DFT results

LDA run on tetragonal Sr4ZnO5 in I4 (remark: doubtful) finished: reciprocal of the direction-averaged inverse hole effective mass = 1.437 mₑ
SevenNet-l3i5 (machine-learned potential) run on BaAgC2 in P4/mmm finished: mean atomic volume = 19.1 Å³ per atom
PET-OMAD-S (machine-learned potential) run on InGaAlAs3 in Cm finished: compression modulus = 60 GPa
r2SCAN run on PtAu3 in C2/m, +2.4% biaxial strain in the (001) plane finished: average Fermi velocity = 8.592 10⁵ m/s, strain energy Es = 5.525 meV per atom, mean biaxial stress (tension positive) = 2.196 GPa
WC run on MgSr2Zn in Fm-3m finished: DOS within ~0.2 eV of EF = 0.650 states/eV per atom, average Fermi velocity = 4.924 10⁵ m/s
HSE06 run on AuCrSe2 in R3m (remark: without LO-TO splitting) finished: highest optical phonon frequency at Γ = 296 cm^-1
r2SCAN+D4 run on tetragonal BaCa5Ga2O2 in I4/mmm finished: mean atomic volume = 23.1 Å³ per atom
GFN1-xTB (tight binding) run on hexagonal diamond elemental silicon in P63/mmc, +0.5% uniaxial strain parallel to [0001] finished: lowest optical-branch frequency at the BZ center (negative for an imaginary mode) = 91.23 cm^-1
HISS run on RhPdZnAl in P4mm, at 6 GPa finished: DOS within ~0.2 eV of EF = 0.189 states/eV per atom, average Fermi velocity = 8.701 10⁵ m/s
HSE06+D3(BJ) run on rhombohedral carbon diselenide (CSe2) in R-3c finished: mean atomic volume = 28.4 Å³ per atom
r2SCAN+D3(BJ) run on hexagonal zirconium(IV) telluride (ZrTe2) in P63mc, at the lattice parameters of TiTe2 finished: calculated band gap = 0.00 eV
PBEsol run on triclinic CuAgAl2S2Se2 in P1 finished: reciprocal of the direction-averaged inverse hole effective mass = 0.483 mₑ, modulus of rigidity (Hill average) = 25.61 GPa, Young's modulus E in the Hill approximation = 68.87 GPa, νH = 0.345, speed of sound (longitudinal, polycrystalline) = 4.929 km s⁻¹
PET-OMat-S (machine-learned potential) run on tetragonal CuAgHgSnS4 in I-4 finished: enthalpy of formation = -0.27 eV per atom
PET-OMat-S (machine-learned potential) run on Pd8Te in I4/mmm finished: mean atomic volume = 15.9 Å³ per atom
r2SCAN+D3(BJ) run on monoclinic ScSb2Se2S2Br in C2/m, uniaxial ε_[010] = +2%, ε⊥ = 0 (remark: without LO-TO splitting) finished: highest optical phonon frequency at Γ = 291 cm^-1
PET-OMat-S (machine-learned potential) run on orthorhombic TaMoAsP in Imm2 finished: mean atomic volume = 16.1 Å³ per atom
PBEsol run on rhombohedral Y6BiO12 in R-3, (11-20) biaxial strain, ε = -4.5% finished: mean atomic volume = 13.1 Å³ per atom
HSE06 run on monoclinic CuAg2C3N3S3 in Cm finished: maximum zone-centre vibrational frequency of the computational cell = 2268 cm^-1, mixing energy relative to CuCNS and AgCNS in the R3m structure = 3.088 meV per atom
HSE06 run on Hg4Al in Immm finished: DOS within ~0.2 eV of EF = 0.292 states/eV per atom
PBEsol run on tetragonal Ga2Se5 in I4/m finished: ε(0) = 21.9
PBEsol+U run on trigonal HgZn3Te4 in P3m1 finished: reciprocal of the direction-averaged inverse hole effective mass = 0.189 mₑ
HSE06 run on monoclinic PbSn4S5 in C2/m, at the lattice parameters of PbSn4Se5 finished: calculated lowest direct band-gap energy E_dir = 0.371 eV
Stillinger-Weber (force field) run on rhombohedral Hg4STe3 in R3m finished: mean atomic volume = 31.3 Å³ per atom
r2SCAN+rVV10 run on tetragonal PtCu2Al in P4/mmm, at the lattice parameters of NiCu2Al finished: DOS within ~0.2 eV of EF = 0.352 states/eV per atom, average Fermi velocity = 6.903 10⁵ m/s
HSE06 run on orthorhombic NbAu2 in Immm (remark: without LO-TO splitting) finished: highest optical phonon frequency at Γ = 175 cm^-1
DD-RSH-CAM run on monoclinic InAl3P3As in Pm, at the lattice parameters of GaAl3P3As finished: calculated lowest direct band-gap energy E_dir = 2.418 eV
rVV10 run on triclinic HfS2Br2 in P-1 finished: reciprocal of the direction-averaged inverse hole effective mass = 1.495 mₑ, modulus of rigidity (Hill average) = 13.62 GPa, Young's modulus E in the Hill approximation = 34.56 GPa, νH = 0.269
PBEsol run on rhombohedral Pb2LaTaO6 in R-3 finished: lowest optical-branch frequency at the BZ center (negative for an imaginary mode) = 54.25 cm^-1, mean clamped-ion dielectric constant = 6.149, direction-averaged n(0) = 2.480, ne − no = 0.057
PBEsol+SOC run on tetragonal MgFeNi2C in P4/mmm, -1% uniaxial strain parallel to [100] finished: calculated band gap = 0.00 eV
r2SCAN run on orthorhombic BeZn3S2Se2 in Cmm2, (001) biaxial strain, ε = +0.5% finished: maximum first-shell Be–neighbour separation r_max = 2.264 Å, (001) out-of-plane strain = -0.547 %
HSE06 run on hexagonal La2Pd2SiAs in P-6m2, under 2 GPa pressure (remark: without LO-TO splitting) finished: highest optical phonon frequency at Γ = 287 cm^-1
PBEsol run on tetragonal RuPtGa2 in P4/mmm finished: Debye temperature from elastic constants = 326.3 K